Q: What does r2SCAN+rVV10 give for HfEr₂S₅ in No. 55?
A: The volume is 20.2 Å³ per atom.

Q: What does r²SCAN give for Rh₄Cu₃O₈ in No. 166?
A: The bulk modulus is 155 GPa.

Task: estimate the r²SCAN result for a Ga₃O₃N(0001) slab in No. 176.
Answer: surface energy 1.24 J/m²

Task: estimate the HSE06 result for B2Te2O9 in P2/c.
Answer: calculated least direct gap 4.24 eV and density 3.78 g/cm³

Task: estimate the HSE06 result for BaAs₂O₆ in No. 193.
Answer: calculated band gap 5.53 eV

Task: estimate the HSE06+D3 result for Sn₂K₄Sb₂BrCl in No. 160.
Answer: calculated band gap 1.73 eV

Q: What does r²SCAN give for TlSiTe₃ in No. 148?
A: The volume is 33.4 Å³ per atom.

Q: What does Meep, on r2SCAN+U with the gap of HSE06 give for WMnO₄ in No. 13 (gap: HSE06, wavelength: 193, period: 100, width: 30, height: 125)?
A: The wire-grid extinction ratio at 193 nm is 56.1 dB and the wire-grid transmittance at 193 nm is 34 %.

Q: What does r²SCAN give for a CrLa₃S₆(011) slab in No. 58?
A: The surface energy is 0.84 J/m².

Q: What does r²SCAN give for Mg₂CaBa₂As₂F₄ in No. 139?
A: The density is 4.34 g/cm³, the energy above competing phases is 50 meV/atom and the cohesive energy is 4.51 eV/atom.

Q: What does GGA-PBEsol give for Fe₂YLuLi₂H₁₂ in No. 122?
A: The volume is 7.6 Å³ per atom.

Q: What does r²SCAN give for CaNb2CN2 in R-3m?
A: The formation energy is -1.09 eV per atom.

Task: estimate the derived from first-order quasi-harmonic phonons in HSE06 (with r2SCAN's k-mesh correction) result for Y₄BaGe₃Si₂O₁₇ in No. 11.
Answer: mismatch between 5 × 10⁻⁶/K and the mean linear thermal expansion from 300 to 1000 K by HSE06 0.3 10⁻⁶/K

Q: What does r2SCAN+DMFT at 600 K, paramagnetic, with an assumed rate for phonons give for MnCu7 in Fm-3m (double counting: following, bands: r2scan, kelvin: 600)?
A: The paramagnet's resistivity at 600 K by DMFT is 25 μΩ cm and the paramagnet's Seebeck coefficient at 600 K by DMFT is 14 μV/K.

Q: What does r2SCAN+rVV10 give for ScOI in No. 59?
A: The volume is 22.9 Å³ per atom.

Q: What does r2SCAN+D3 give for a NOBF₄(012) slab in No. 19?
A: The surface energy is 0.25 J/m².

Q: What does r²SCAN give for Rh₄Ru₇Li in No. 187 (without spin polarization)?
A: The density is 11.48 g/cm³, the cohesive energy is 5.64 eV/atom and the states at Fermi level is 0.801 per eV per atom.

Q: What does r²SCAN give for Sn₂KSbSe₆ in No. 162?
A: The calculated least direct gap is 1.20 eV.

Q: What does r2SCAN with the gap of HSE06, with independent particles give for Be₅Si₂N₆ in No. 5?
A: The highest principal long-wave refractive index is 2.03 and the energy of the single oscillator that stands for its dispersion is 11.6 eV.

Q: What does DD-r2SCANH with spin-orbit coupling give for SnZnK₂Se₄ in No. 121?
A: The excess of the least direct gap over the band gap by DD-r2SCANH is 0.04 eV.

Q: What does r²SCAN give for GaInTlI₃ in No. 11 (gap: HSE06, wavelength: 589, thickness: 500)?
A: The calculated Kane energy of the transition across the least direct gap is 1.37 eV.

Task: estimate the r²SCAN result for a Tc₄ZrSc(213̄0) slab in No. 186.
Answer: surface energy 2.55 J/m²

Q: What does r²SCAN give for Cu₂Y₃O₆ in No. 139?
A: The formation energy is -2.75 eV per atom.

Task: estimate the AMSET without the carriers' screening of phonons (r2SCAN's bands fitted to HSE06's, with spin-orbit coupling) result for zinc-blende BePo (temperature: 600, bands: hse06, carriers: electrons, doping: 19).
Answer: Seebeck coefficient with 10¹⁹ electrons per cm³ at 600 K by AMSET -375 μV/K, peak power factor with electrons at 600 K by AMSET 36.5 μW/(cm K²), peak power factor with electrons at 600 K by AMSET along the best axis 36.5 μW/(cm K²), ratio of the best axis's peak power factor with electrons at 600 K by AMSET to the worst axis's at that doping 1.0 and peak figure of merit with electrons at 600 K for an assumed lattice 1.19